Simulation summary

- Sr4TaTi3O12 (space group Im-3m), neutral oxygen interstitial (O(i)), cell size N_atoms = 40: DFT (r2SCAN) largest shift of a host atom 0.698 Å
- HfTi2Sb (space group Cmcm), (110) surface plane, 7.6 Å thin film: DFT (r2SCAN) surface energy 2.1 J/m2
- LaPd3RhHg (space group R3m): DFT (PBEsol) density of states within about 0.4 eV of the Fermi level 0.753 states/eV per atom, energy of mixing from LaPd4Hg and LaRh4Hg in the F-43m structure 27.00 meV/atom
- InGa6As6Sb (space group Cm), silicon incorporated on the gallium sublattice (SiGa) (site 5 of 6), site fraction 1/18: hybrid DFT (HSE06) theoretical gap between filled and empty levels 0.000 eV
- Mg2YNi (space group Cmcm), (110) surface plane, 11.1 Å thin film: SevenNet-l3i5 (machine-learned potential) surface energy 0.9 J/m2
- CoPt9Pd2 (space group P4/mmm), nickel incorporated on the cobalt sublattice (NiCo), site fraction 1/4: vdW-DF2 (remark: not the ground state; doubtful) net spin moment of the cell 12.13 μB
- beta-gallium(II) telluride, scandium incorporated on the tellurium sublattice (ScTe), site fraction 1/16: PET-OMat-S (machine-learned potential) (remark: doubtful: it includes the strain energy of another functional's geometry) substitution energy 1.7 eV
- TlHSnF6 (space group P1), indium incorporated on the tin sublattice (InSn), site fraction 1/4: DFT (r2SCAN) net spin moment of the cell 1 μB, largest spin moment on one atom 0.453 μB
- CuH6N2Br (space group C2/c), Zn substituting for Cu, 1 in 4: MVS theoretical widest gap near the Fermi level 2.170 eV, theoretical gap between filled and empty levels 0.000 eV
- WMoCuAl5 (space group P4/mmm), neutral molybdenum vacancy (VMo), cell size N_atoms = 32: DFT (r2SCAN) density of states within about 0.4 eV of the Fermi level 0.214 states/eV per atom
- Si2CGe (space group Cm), neutral silicon vacancy (VSi) (site 6 of 8), 48-atom cell, chemical potentials of the pure elements: PET-OMat-S (machine-learned potential) formation energy 2.8 eV
- LaTl2P2S7 (space group C2/m), neutral phosphorus vacancy (VP) (next to 4 S), 24-atom cell, chemical potentials of the pure elements: PET-OMat-S (machine-learned potential) formation energy 3.0 eV